## MgZn5Se3Te3 (space group P3m1)
PBE+U results
remark: doubtful: the differences between the cells may be largely numerical noise or rounding
hole effective mass (harmonic mean over directions): 0.278 m_0

## NiAs-type TiAs (space group P63/mmc), -0.8% isotropic strain within the (0001) plane
r2SCAN results
min. optical phonon freq. at Γ (imag. as negative): 191.3 cm⁻¹